Computed values

DFT-HSE06 run on monoclinic CuHgSBr (space group P2₁/m, #11) finished: calculated bandgap energy = 2.11 eV
DFT-HSE06 run on monoclinic Si₁₂O₂₃ (space group P2, #3) finished: calculated bandgap energy = 5.67 eV
DFT-r2SCAN run on MgHgAs4 (space group F222) finished: calculated bandgap energy = 0.60 eV
DFT-HSE06 run on orthorhombic Hf₂TiO₆ (space group Pbcn, #60) finished: calculated bandgap energy = 5.12 eV
GW (G₀W₀@r2SCAN) run on 9R-silicon carbide finished: calculated bandgap energy = 3.51 eV [lab value: SiC (phase not stated): band gap 2.3 eV (298 K, one of two polymorphs)]
DFT-HSE06 run on orthorhombic MnHf₃Se₇ (space group Pnma, #62) finished: calculated bandgap energy = 1.18 eV
DFT-r2SCAN run on Mg3Be8Al6Ge2N16 (space group P-3m1) finished: calculated bandgap energy = 3.30 eV
DFT-HSE06 run on monoclinic Pb₁₈Ti₅WO₃₆ (space group Cm, #8) finished: calculated bandgap energy = 1.07 eV
DFT-HSE06 run on monoclinic CdZn₃Ga₄Sb₄Te₄ (space group Cm, #8) finished: calculated bandgap energy = 1.36 eV
DFT-r2SCAN run on monoclinic CoAlGeO₅ (space group Cc, #9), without spin polarization finished: calculated bandgap energy = 1.59 eV
DFT-r2SCAN run on orthorhombic Cs₂La₆Au₃Te₁₂ (space group Cmcm, #63) finished: calculated bandgap energy = 0.00 eV
GW (G₀W₀@r2SCAN) run on orthorhombic SmTaON₂ (samarium tantalum oxynitride) (space group P2₁2₁2₁, #19) (remark: 4f levels left out) finished: calculated bandgap energy = 2.39 eV